Simulation summary

## Co₆Ge₅SiZr (#183)
LAK results
remark: doubtful: the average over energy may be far from the value at the Fermi level itself, and can even change the other way
DOS within ~0.4 eV of EF: 0.516 states/eV per atom

## ordered Ta₀.₂₅Nb₀.₇₅Co₂ (#160), +1.6% [0001] uniaxial strain
DFT-PBEsol results
DOS within ~0.4 eV of EF: 1.550 states/eV per atom
spin polarization around the Fermi energy: -9.34 %
maximum atom-resolved spin moment: 0.425 μ_B

## N₃NbTaZr (#38), -1.5% [100] uniaxial strain
DFT-PBEsol results
DOS within ~0.4 eV of EF: 0.322 states/eV per atom
strain energy per atom: 4.297 meV per atom
tension-positive uniaxial stress: -8.049 GPa

## ordered GeIn₀.₅Ga₁.₅S₄ (#21)
DFT-r2SCAN results
DOS within ~0.4 eV of EF: 0.186 states/eV per atom

## CuMnSb (I-4m2), +2% uniaxial strain along [001], other dimensions held
DFT-PBE results
DOS within ~0.4 eV of EF: 0.386 states/eV per atom
maximum atom-resolved spin moment: 3.775 μ_B
measured: unstrained CuMnSb (cubic, F-43m): ordered moment = 3.9 μB (for Mn, 4.2 K)

## ordered Sn₀.₂₅Si₁.₂₅Ge₀.₅C (#156), (101̄0)-plane biaxial strain: -1.5%
GFN1-xTB (tight binding) results
DOS within ~0.4 eV of EF: 0.080 states/eV per atom
strain energy per atom: 5.698 meV per atom
mean in-plane stress σ∥ (positive = tensile): -4.189 GPa

## CoPt4Ni3Si8 (Pm)
DFT-PBE results
DOS within ~0.4 eV of EF: 0.275 states/eV per atom

## Pb3HfNb2O9 (Cmmm)
LAK results
DOS within ~0.4 eV of EF: 0.316 states/eV per atom